Simulation summary

With optB86b-vdW, we obtain for Co2RhZn2 in I4/mmm, #139 a largest atomic moment of 1.64 μB, a magnetisation of 0.60 T, a size of the spin polarisation at Fermi level of 50 % and a lead of parallel spins over the best other order of 21 meV per magnetic atom. With r²SCAN+rVV10, we obtain for La2VTe5 in P2_1/m, #11 a largest atomic moment of 2.45 μB, a magnetisation of 0.00 T and a lead of parallel spins over the best other order of -68 meV per magnetic atom. Measurements on MnS (α, Fm-3m) find an ordered moment of 5 μB (for Mn, low temperature, neutron diffraction). With r²SCAN+rVV10, we obtain for MnS in P63/mmc a largest atomic moment of 4.21 μB, a magnetisation of 0.00 T and a lead of parallel spins over the best other order of -236.1 meV per magnetic atom. Calculations on Ni3Mo2N4 in P-31m, #162 with r²SCAN yield a largest atomic moment of 0.98 μB, a magnetisation of 0.11 T, a size of the spin polarisation at Fermi level of 12 % and a lead of parallel spins over the best other order of -72 meV per magnetic atom.